DFT results

| Formula | Case | Theory | Remark | Initial-state O 1s core-level binding energy shift relative to the O average in the defect-free film [eV] | Initial-state O 1s core-level binding energy shift relative to the same atom in the defect-free structure [eV] |
|---|---|---|---|---|---|
| a-InZnO (In:Zn = 1:5) | O atom (bonded to 4 Zn; 2.67 Å from the defect) at interstitial H (charge -1; as a hydroxyl; nearest metals Zn at 2.4 Å, Zn at 2.4 Å, Zn at 2.4 Å, Zn at 2.6 Å and Zn at 2.7 Å) | DFT-r2SCAN | not checked against measurements; a learned potential made the glass; metals trap two of the electrons, and in HSE06 such forms are almost never as stable as charge +1; includes a lasting rearrangement of the glass; without the cell's charged background, about 0.2 eV higher per unit of positive charge; with the core hole its sign may differ | -0.18 | 0.34 |
| glassy InGaZnO4 | O atom (bonded to 2 In and 2 Zn; 3.70 Å from the defect) at an O vacancy (charge +2; the missing O was bonded to 1 In and 2 Zn; nearest metals Zn at 2.0 Å, In at 2.2 Å, Zn at 2.4 Å, Ga at 2.7 Å and Ga at 2.7 Å) | DFT-r2SCAN | not checked against measurements; a learned potential made the glass; without the cell's charged background, about 0.2 eV higher per unit of positive charge; with the core hole its sign may differ | -0.62 | -0.33 |